First-principles data

[LAK ΔSCF on r²SCAN geometries] TiN(001)–amorphous Ta₂O₅–TiN(001) junction, Ta atom (bonded to 4 O at 1.72 to 1.94 Å; 3.0 Å into the amorphous Ta2O5 from the electrode's outer plane) in a stack (remark: atoms' shifts narrowly missed their lab check; one small model of the interface; a final state screened by an electron from the metal, up to 1 eV under the poorly screened one; the oxide's binding energies are probably too high): difference of the Ta 4f binding energy from that of gaseous TaF5 (the solid's counted from the Fermi level, and the gas's from the vacuum level) = -10.25 eV